DFT results

## ScAlN2, (110) film, about 8 Å thick ({100} on the underlying cubic axes), with Ga for the outermost Sc
DFT-PBE results
valence band maximum below the vacuum level: 4.82 eV

## SnGe5 (Imm2), (010) surface, 6.2 Å film, hydrogen-capped
DFT-PBEsol results
valence band maximum below the vacuum level: 4.33 eV

## 4H-Ge (0001), hydrogen-terminated film, 19.7 Å thick
DFT-PBE results
valence band maximum below the vacuum level: 4.13 eV

## orthorhombic PdS2, 2D sheet, 2-layer slab
rVV10 results
valence band maximum below the vacuum level: 5.36 eV